SrMn3(P2O7)2 in P2_1/c, at 600 K / r2SCAN+U / median mean free path (MFP) of heat-conducting phonons 9.4 nm / median vg of heat-carrying phonons 3.0 km s⁻¹ / median phonon scattering time for heat-carrying modes 2.8 ps
Ga2SiO4F2 in Pnma, at 600 K / r2SCAN meta-GGA / median mean free path (MFP) of heat-conducting phonons 42 nm / median vg of heat-carrying phonons 4.0 km s⁻¹ / median phonon scattering time for heat-carrying modes 9.3 ps
NaAcPo2 in R-3m, at 300 K / r2SCAN+rVV10 / median mean free path (MFP) of heat-conducting phonons 18 nm / median vg of heat-carrying phonons 1.1 km s⁻¹ / median phonon scattering time for heat-carrying modes 16 ps
Sr2MgBi2 intermetallic in Cmc2_1, at 300 K / r2SCAN+rVV10 / median mean free path (MFP) of heat-conducting phonons 27 nm / median vg of heat-carrying phonons 1.5 km s⁻¹ / median phonon scattering time for heat-carrying modes 15 ps
In4Sb2S9 in P-3c1, at 300 K / r2SCAN meta-GGA / median mean free path (MFP) of heat-conducting phonons 12 nm / median vg of heat-carrying phonons 2.0 km s⁻¹ / median phonon scattering time for heat-carrying modes 5.4 ps
gallium chromium fluoride (GaCrF6) in R-3, at 600 K / r2SCAN+U / median mean free path (MFP) of heat-conducting phonons 13 nm / median vg of heat-carrying phonons 3.4 km s⁻¹ / median phonon scattering time for heat-carrying modes 3.5 ps
In2SbP in I-42d, at 300 K / r2SCAN+rVV10 / median mean free path (MFP) of heat-conducting phonons 390 nm / median vg of heat-carrying phonons 2.1 km s⁻¹ / median phonon scattering time for heat-carrying modes 210 ps
Cu2CrS4 in I-42m, at 300 K / r2SCAN+rVV10 / median mean free path (MFP) of heat-conducting phonons 40 nm / median vg of heat-carrying phonons 2.7 km s⁻¹ / median phonon scattering time for heat-carrying modes 14 ps
NaAlO2 in P41212, at 300 K / r2SCAN meta-GGA / median mean free path (MFP) of heat-conducting phonons 34 nm / median vg of heat-carrying phonons 3.7 km s⁻¹ / median phonon scattering time for heat-carrying modes 6.5 ps
P2TeSe6 in R3, at 300 K / r2SCAN+rVV10 / median mean free path (MFP) of heat-conducting phonons 17 nm / median vg of heat-carrying phonons 1.5 km s⁻¹ / median phonon scattering time for heat-carrying modes 10 ps
RhSbP in P2_1/c, at 300 K / r2SCAN meta-GGA / median mean free path (MFP) of heat-conducting phonons 150 nm / median vg of heat-carrying phonons 3.1 km s⁻¹ / median phonon scattering time for heat-carrying modes 42 ps
calcium hafnium oxide (Ca6HfO8) in Fm-3m, at 300 K / r2SCAN meta-GGA / median mean free path (MFP) of heat-conducting phonons 53 nm / median vg of heat-carrying phonons 3.9 km s⁻¹ / median phonon scattering time for heat-carrying modes 12 ps
calcium bismuth aluminum oxide (Ca2BiAlO6) in P2_1/c, at 600 K / r2SCAN meta-GGA / median mean free path (MFP) of heat-conducting phonons 13 nm / median vg of heat-carrying phonons 3.4 km s⁻¹ / median phonon scattering time for heat-carrying modes 3.3 ps
chromium hafnium sulfide (Cr2HfS4) in C2/m, at 300 K / r2SCAN meta-GGA / median mean free path (MFP) of heat-conducting phonons 28 nm / median vg of heat-carrying phonons 2.7 km s⁻¹ / median phonon scattering time for heat-carrying modes 9.0 ps
wolframite-type FeNbO4, at 300 K / r2SCAN+U / median mean free path (MFP) of heat-conducting phonons 27 nm / median vg of heat-carrying phonons 3.4 km s⁻¹ / median phonon scattering time for heat-carrying modes 6.8 ps
Ca2MgSbAs in Cmc2_1, at 300 K / r2SCAN+rVV10 / median mean free path (MFP) of heat-conducting phonons 32 nm / median vg of heat-carrying phonons 2.3 km s⁻¹ / median phonon scattering time for heat-carrying modes 12 ps